Simulation summary

compound, space group, theory, density of states within about 0.4 eV of the Fermi level [states/eV per atom], spin polarisation near the Fermi level [%], largest spin moment on one atom [μB]
Ni2VS4, Imma, LDA, 0.622, 5.55, 0.577